Simulation summary

Compound  Space group  Functional  Polycrystalline longitudinal sound velocity [km s⁻¹]  Transverse acoustic velocity vT in polycrystalline form [km s⁻¹]  Elastic Debye temperature θD [K]
AlFe14Si  Cmmm  DFT (PBEsol)  6.349  3.523  527.6